Computed values

Task: estimate the ωB97M-V//ωB97X-D3(BJ) result for the gas-phase metathesis of SiCl(CH3)3 with SiH3N(CH3)2 yielding Si(CH3)3(N(CH3)2) and SiH3Cl.
Answer: Eckart-barrier tunneling enhancement factor at the highest saddle point at 100 °C 1, Eckart-barrier tunneling enhancement factor at the highest saddle point at 200 °C 1, Eckart-barrier tunneling enhancement factor at the highest saddle point at 300 °C 1 and Eckart-barrier tunneling enhancement factor at the highest saddle point at 400 °C 1

Task: estimate the harmonic transition-state theory on optB88-vdW//rev-vdW-DF2 result for the reaction Ru(Me-amd)* + H* → Ru* + HMe-amd* on Ru(0001) (HMe-amd: N,N'-dimethylacetamidine, Me-amd: N,N'-dimethylacetamidinate) (remark: the same calculation in rev-vdW-DF2 missed its lab check on barriers; the saddle is only one stage's, and another may be higher; DFT didn't follow the whole path).
Answer: log10 of the forward rate constant in site⁻¹ s⁻¹ at 200 °C and unit coverages -1.0, log10 of the forward rate constant in site⁻¹ s⁻¹ at 300 °C and unit coverages 1.5, log10 of the forward rate constant in site⁻¹ s⁻¹ at 400 °C and unit coverages 3.2 and log10 k_b (s⁻¹ per site, unit coverages) at 300 °C 4.4

Q: What does PBEsol + Boltzmann transport with a constant mean free path give for C16 copper dialuminide (r2SCAN-optimized geometry) (remark: the same calculation in r2SCAN missed its lab check)?
A: The effective carrier density derived from the magnitude of the averaged Hall coefficient at 295 K is 10.3 ×10²² cm⁻³ and the μ_Hall/ℓ (T = 295 K, MFP ℓ in nm) is 0.804 cm²/(V s).

Q: What does PBE0-D3(BJ)/SMD//B3LYP-D4 give for MoO2(OH)-OMoO2OH + NH2OH(aq) (Mo–O cleavage, attack via the etchant's O, MoO3 cluster model) (plus 3 explicit H2O, etchant conc. 1 M, route beginning with attachment of the incoming group to the metal) (remark: this method missed its lab check; the change with temperature is unreliable; rough, as its top isn't a saddle; the metal has fewer neighbors than in many solids, so may react far more easily than its film; the metal may hold too few waters; ωB97M-V's barriers on metals are below measured ones; forms with a further bridge, which can be much lower, were left out)?
A: The log10 k (Eyring, per bond, k in s⁻¹, 80 °C, 1 M etchant) is 4.8.

Q: What does RPBE on r2SCAN+rVV10 geometries give for an MFM capacitor at V = 0 (film: Pca21 Hf0.5Zr0.5O2 (001), both electrodes: W (110)) (8 cation planes thick, ordered alloy, bcc W strained to fit the film, abrupt single-domain model, polarization counted from cubic fluorite, with 1/2 O added and 1/2 H added for each outermost cation at its top interface, polarized toward the top interface) (remark: not checked against measurements)?
A: The ΔΦ_Bn (top interface, vs. stoichiometric interface) is -0.24 eV.

Q: What does PBEsol give for the band of the O-C stretch of CH3 bonded to O (mixed with the skeletal bend at Si bonded to C and three O; 2 modes per cell) at the reacting site after the step O-H* + Si(nPr)(OMe)3 → O-Si(nPr)(OMe)2* + MeOH on α-cristobalite SiO2(101) with 4.9 single silanols per nm² (1.6 nm² cell) (remark: not checked against measurements; the product may have lower forms; rough, from few k-points)?
A: The I_IR per cell (in-plane, x + y) is 460 km/mol.

Q: What does r2SCAN+rVV10//rev-vdW-DF2 give for solid Y(C12H19N2)(C5H5)2 (C12H19N2 has SMILES CC(C)N=C([N-]C(C)C)C1=CC=CC1) (molecular solid, P21/c, 4 f.u. per primitive cell) (remark: the same calculation in rev-vdW-DF2 missed its lab check on differences between like compounds)?
A: The vibrationless sublimation energy Δ_subE at 0 K is 142.8 kJ mol⁻¹ and the enthalpy of sublimation at 298 K, estimated as the static sublimation energy minus 2RT is 137.8 kJ mol⁻¹.

Task: estimate the RPBE on rescaled r2SCAN geometries result for a free-standing (111) slab, 1.89 nm thick, of scandium trialuminide in Pm-3m, No. 221 (8 layers of atoms, upper face decorated with ordered fluorine adatoms (3.5 nm⁻²), J ∥ [1-21], T = 300 K) (remark: not checked against measurements).
Answer: width-normalized ballistic conductance at ΔE_F = -0.2 eV 8.89 G₀/nm, width-normalized ballistic conductance at ΔE_F = -0.1 eV 8.11 G₀/nm, width-normalized ballistic conductance at ΔE_F = +0.1 eV 7.89 G₀/nm and width-normalized ballistic conductance at ΔE_F = +0.2 eV 8.00 G₀/nm

Q: What does r2SCAN give for a Ga atom (neighbours O at 1.82, 1.84, 1.88 and 1.88 Å; nearest metal Zn at 3.01 Å; 2.92 Å from the defect) at interstitial H (charge 0; as H on metal; nearest metals Zn at 1.8 Å, Ga at 2.6 Å, Ga at 2.7 Å, Ga at 2.9 Å and Zn at 3.1 Å) in amorphous In-Ga-Zn oxide (In:Ga:Zn = 2:3:1) (remark: a learned potential made the glass; this form is never the stable one in HSE06)?
A: The l = 0 component of the spin population in the atom's PAW augmentation sphere is -0.001 electrons, the p contribution to the atom's net spin in its projector augmented-wave (PAW) sphere is -0.002 electrons and the d-orbital spin population in the atom's PAW sphere is 0.000 electrons.

Task: estimate the r2SCAN+rVV10 result for a shorted ferroelectric capacitor with P4mm BaTiO3(001) meeting the terminal Rh plane of RhAl(001) at both interfaces (17 cation-containing layers, TiO2 facing the electrodes, RhAl of CsCl type strained into registry with the film, atomically abrupt, monodomain) (remark: not checked against measurements).
Answer: avg. out-of-plane polar cation–anion offset (bulk) 0.14 angstrom

Q: What does r2SCAN give for N at O's lattice site in an m-HfO2(010) stack between Mo(110) electrodes (in m-HfO2, 9.7 Å from the outermost atomic plane of the electrode at interface 1, coordinated by 3 Hf, 9.4×10¹³ cm⁻²) (remark: one site in one model; not checked against measurements)?
A: The defect formation energy for electrons exchanged with the electrode Fermi level, with respect to N2 and O2 molecules is 3.55 eV.

Q: What does HSE06 (partly with r2SCAN force constants) + T-matrix and Boltzmann transport give for Zn on Si's site in diamond cubic Si in Fd-3m (neutral, 2 unpaired electrons, 1e20 defects/cm³) (remark: the same calculation in r2SCAN missed its lab check; leaves out scattering by the defect's spin or reorientation; rough, as its electronic state depends on the k-points)?
A: The phonon thermal conductivity k_ph at room temperature for a Casimir length of 20 nm is 12.4 W/(m K), the phonon thermal conductivity k_ph at room temperature for a Casimir length of 100 nm is 21.8 W/(m K) and the phonon thermal conductivity k_ph at room temperature for a Casimir length of 1000 nm is 33.1 W/(m K).

Task: estimate the RPBE result for LuCd2 intermetallic in P6/mmm, No. 191 (remark: not checked against measurements; the lattice has imaginary phonons at 295 K in one or more functionals).
Answer: (ħω_p,a)² 28.2 eV² and squared Drude plasma frequency (ħω_p)² along c 46.5 eV²

Task: estimate the ωB97M-V//ωB97X-D3(BJ) result for gas-phase elimination of atomic hydrogen from As2H4⁺ yielding AsH2AsH⁺ (parent molecule: diarsane) (remark: not checked against measurements).
Answer: ΔE of dissociation at 0 K 2.49 eV

Task: estimate the LDA result for Pca21-phase HfO2 doped with 6.25% Al and 6.25% Sc (cation-site basis) and containing 3.12% compensating O vacancies (O-site basis) (no applied stress, Hf28Al2Sc2O62 quasirandom supercell (one configuration), homogeneous reversal via polar-spacer layer interchange) (remark: not checked against measurements).
Answer: ferroelectric switching barrier 48.7 meV per formula unit, energy offset of the reversed-polarization state from the starting state, without dopant migration 33.5 meV per formula unit and P_s along c (ΔP/2) 44.9 μC cm⁻²

Task: estimate the rev-vdW-DF2 result for the reaction Mo((CH3)3CN)2(N(CH3)2)2(g) + 4 Si2Cl6(g) → MoSi2(s) + 6 SiCl4(g) + 2 CH3C(CH2)CH3(g) + 4 HCN(g) + 5 H2(g) (remark: this method missed its lab check, putting depositions too far uphill).
Answer: reaction energy from total electronic energies 7.15 eV, ΔG at 200 °C with each gas at 1 bar -2.19 eV, ΔG at 300 °C with each gas at 1 bar -3.80 eV and ΔG at 400 °C with each gas at 1 bar -5.41 eV